Simulation summary

Compound	Case	Theory	r_F–H (breaking bond) [Å]	Breaking-bond F-H MBO	Forming Pt–F bond length [Å]	Forming-bond Pt-F Mayer BO	Forming Pt–H bond length [Å]	Forming-bond Pt-H Mayer BO
the transition state of the gas-phase oxidative addition Pt(CH3)2 + HF → PtH(CH3)2F	singlet path	ωB97X-D3(BJ)	1.44	0.24	2.12	0.40	1.56	0.74